Computed values

According to BEEF-vdW on rescaled rev-vdW-DF2 geometries, the Si-terminated ZrSi2(021) slab with As substituted at one Si site 5.6 Å below the surface (axes c < a < b) (remark: the same calculation in rev-vdW-DF2 missed its lab check on pure metals) has a reaction energy of As-for-Si substitution by AsH3 gas, with 3/2 H2(g) and solid Si as by-products of -0.52 eV.